Computed values

ordered ZnSiP0.5As1.5 (C2, No. 5), +3% biaxial strain parallel to (001), zero out-of-plane strain | PBEsol | strain energy 20.48 meV per atom | half-trace of the in-plane stress tensor (compression negative) 4.970 GPa
TaN (I41md, No. 109), +2.4% biaxial strain parallel to (001), zero out-of-plane strain | PBEsol | strain energy 33.00 meV per atom | half-trace of the in-plane stress tensor (compression negative) 20.24 GPa
AlPS4 (I-4), -1% biaxial strain in the (001) plane | PBEsol | strain energy 0.287 meV per atom | half-trace of the in-plane stress tensor (compression negative) -0.205 GPa
Al2MgO4 spinel (Fd-3m, No. 227), uniaxial strain ε = -1.2% along [111] | LDA | strain energy 1.551 meV per atom | uniaxial stress (+ tensile, − compressive) -4.414 GPa
GaIn5As3PSb2 (P1, No. 1), -1.2% (010) biaxial strain | PET-MAD-S 1.6 (machine-learned potential) | strain energy 1.838 meV per atom | half-trace of the in-plane stress tensor (compression negative) -0.876 GPa
Cd3Zn3S2Te4 (P3m1), +3.38% shear strain between [1-100] and [0001] | Stillinger-Weber (force field) | strain energy 2.334 meV per atom | shear stress 0.798 GPa
Cu2B2S3Se (C2), +2% biaxial strain in the (001) plane | PET-OMat-S (machine-learned potential) | strain energy 6.943 meV per atom | half-trace of the in-plane stress tensor (compression negative) 3.640 GPa
Ni4Pt (I4/m, No. 87), uniaxial strain ε = -3% along [110] | SevenNet-0 (machine-learned potential) | strain energy 3.887 meV per atom | uniaxial stress (+ tensile, − compressive) -3.331 GPa
ZnGaInO4 (R3m, No. 160), uniaxial strain ε = -1% along [0001] | r²SCAN+D4 | strain energy 0.702 meV per atom | uniaxial stress (+ tensile, − compressive) -1.932 GPa
Al2AgNaS4 (I-4, No. 82), +2% biaxial strain parallel to (001), zero out-of-plane strain | r²SCAN | strain energy 6.757 meV per atom | half-trace of the in-plane stress tensor (compression negative) 2.353 GPa
AuAlS2 (P2/c), +1.5% uniaxial strain along [001] | PBEsol | strain energy 1.423 meV per atom | uniaxial stress (+ tensile, − compressive) 1.634 GPa
ordered Mg0.8Zn0.2S0.6Se0.4 (R3m, No. 160), +1% biaxial strain parallel to (0001), zero out-of-plane strain | optPBE-vdW | strain energy 1.734 meV per atom | half-trace of the in-plane stress tensor (compression negative) 1.228 GPa